Simulation summary

SevenNet-l3i5 (machine-learned potential) run on NbWCN (space group Pmn21, no. 31) finished: energy relative to the Cm order = 52.38 meV/atom
AM05 run on tetragonal SRO (space group I4/mcm, no. 140), +1.2% uniaxial strain parallel to [100] finished: density of states within about 0.2 eV of the Fermi level = 0.603 states/eV per atom, spin polarisation near the Fermi level = -16.76 %, largest spin moment on one atom = 1.039 μB; vs expt.: unstrained SrRuO3 (perovskite, Pnma): ordered moment 1.4 μB (for Ru, neutron diffraction)
MACE-MPA-0 (machine-learned potential) run on Zr2Ge2TeO (space group P4mm) finished: volume = 18.7 Å³/atom
PBEsol run on BVO4 (space group I-4), +0.8% uniaxial strain along [110] finished: lowest optical phonon at the zone centre (negative if imaginary) = 74.60 cm⁻¹, mean electronic relative permittivity = 3.543, long-wavelength refractive index (mean over directions) = 1.882
HSE06@PBE run on W3S4Se2, sheet (remark: doubtful) finished: ionization energy = 5.39 eV
PET-OMAD-S (machine-learned potential) run on NbP (niobium phosphide) (space group P-6m2, no. 187), biaxially strained by +1.5% in the (0001) plane finished: volume = 15.8 Å³/atom
PBEsol run on GeSi7C8 (space group P3m1, no. 156), applied [1-100]–[0001] shear of +2.25% finished: theoretical band gap = 1.79 eV
PBE run on MgHfO3 (space group Pm-3m) (remark: without LO-TO splitting) finished: highest zone-center phonon frequency = 652 cm-1